DFT results

Task: estimate the HSE06 result for an N dangling bond (backed by three Ga) with added F near the interface of Si3N4 on the polar faces of GaN (1.1 Å into the GaN from interface 2, the N face, (000-1), of GaN against Si3N4) (remark: one site in one model; the site was built around H, so may be tight; a lower structure may be missing; not checked against measurements).
Answer: energy gain on capture of a free F atom (positive if bound) without change of the charge state 0 2.50 eV, energy cost of removing the bound F as a free atom with the Fermi energy at the valence band edge Ev of GaN 2.50 eV and fluorine binding energy referenced to the isolated atom (Fermi energy at the center of the GaN bandgap, positive if favorable) 2.26 eV

Task: estimate the r2SCAN ΔSCF result for an O atom (neighbours Ga at 1.81 Å (which has 4 O), Ga at 1.83 Å (4 O), Zn at 2.01 Å (4 O)) in amorphous Ga-Zn oxide (Ga:Zn = 1:2) (defect-free, quenched sample 3) (remark: not checked against measurements; a learned potential made the glass).
Answer: O 1s core-level binding energy shift relative to the O average in the defect-free film 0.07 eV

Q: What does r2SCAN+rVV10 give for ZrCl4 on alpha-cristobalite SiO2(101) bearing 4.9 surface OCH3 groups per nm² (molecular adsorption, coverage 0.61 nm⁻²) (remark: not checked against measurements; distant slab atoms move, so it may depend on the cell's size)?
A: The E_slab+ads − E_slab − E_ads,free is -1.06 eV.

Q: What does r2SCAN ΔSCF on r2SCAN+rVV10 geometries give for a C atom (in C12H13Ru; bonded to H, 2 C and Ru; one of 5 alike) of reacted (benzene)(1,3-cyclohexadiene)ruthenium (split into C12H13Ru (on Al and Ru) and H (on Ru)) on bare RuAl(110) (coverage 1.00 per nm²) (remark: not checked against measurements; other products may be lower)?
A: The core-level C 1s binding-energy shift (relative to C bonded to H, 2 C and Ru in gaseous Ru(C6H6)(chd), a weighted mean over 8 such atoms, after adding the adsorbate-free surface's work function) is -0.92 eV, the initial-state part of the C 1s shift (relative to C bonded to H, 2 C and Ru in gaseous Ru(C6H6)(chd), a weighted mean over 8 such atoms, after adding the adsorbate-free surface's work function) is 1.33 eV and the final-state (screening) part of the C 1s shift (relative to C bonded to H, 2 C and Ru in gaseous Ru(C6H6)(chd), a weighted mean over 8 such atoms, after adding the adsorbate-free surface's work function) is -2.25 eV.

Task: estimate the LAK on r2SCAN+rVV10 geometries result for 2H-MoSe2 (P63/mmc) with Mn on 4.17% of the Mo sites (6.7×10²⁰ cm⁻³) (bulk layered crystal, periodic array of neutral dopants, at the undoped r2SCAN+rVV10 lattice, site symmetry mm2, no spin-orbit coupling) (remark: not checked against measurements; another form is close in energy, and other methods may prefer it).
Answer: energy change from undoped to doped crystal for the lowest majority-spin sublevel of the conduction band minimum -0.371 eV, lowest majority-spin CBM sublevel spectral weight 12 %, shift of the second-lowest majority-spin component of the split CBM relative to the undoped CBM 0.004 eV, spectral weight of the second-lowest level into which the conduction band edge splits, majority spin 35 %, shift on doping of the third-lowest level of the split conduction band edge (majority spin) 0.063 eV and majority-spin spectral weight of the third-lowest split conduction-band-edge level 14 %

Task: estimate the r2SCAN-D4//ωB97X-D3(BJ) result for the gas-phase ion-pair formation e⁻ + Zr(NMe2)3(OSiH3) → Zr(NMe2)3⁺ + SiH3O⁻ + e⁻ (remark: not checked against measurements).
Answer: 0 K thermochemical limit for the reaction 7.70 eV

Q: What does r2SCAN give for an O atom (bonded to 1 In and 2 Zn; 3.33 Å from the defect) at an O vacancy (charge +2; the missing O was bonded to 2 In and 2 Zn; nearest metals Zn at 2.2 Å, In at 2.2 Å, Zn at 2.6 Å, In at 2.6 Å and Ga at 3.3 Å) in amorphous multicomponent oxide with In, Ga and Zn cations in a mole ratio of 5:1:6 (remark: not checked against measurements; a learned potential made the glass; without the cell's charged background, about 0.2 eV higher per unit of positive charge; with the core hole its sign may differ)?
A: The initial-state O 1s core-level binding energy shift relative to the O average in the defect-free film is -0.31 eV and the defect-induced initial-state shift in the O 1s binding energy of the same atom is 0.13 eV.

Q: What does r2SCAN give for Fe diffusing by the vacancy mechanism in tantalum nitride (TaN) [P-6m2, #187] (N-site species + V_N pair, chemical-potential range cut off by elemental precipitation or spontaneous vacancies, stability against other compounds not imposed) (remark: this method missed its lab check; may not be converged with the cell's size; a lower path may be missing; diffusion in real samples may be far faster)?
A: The Ta-rich activation energy for diffusion via equilibrium vacancies is 4.23 eV and the N-rich activation energy for diffusion via equilibrium vacancies is 6.88 eV.